formula & functional & remark & shortest interatomic distance to H at the equilibrium adsorption site (lowest in energy) [Å] & adatom height at the lowest-energy site, relative to the outermost atom of the clean surface [Å] & Bader charge in the most favourable adsorption site [e] & absolute value of the Hirshfeld-projected spin moment on the adatom, most stable site [μB] \\
\hline
a single Co adatom on diamond(111), with one H on each top C atom & r2SCAN+rVV10 & it has partly or wholly broken a bond of the surface & 1.49 & 0.68 & 0.51 & 1.21 \\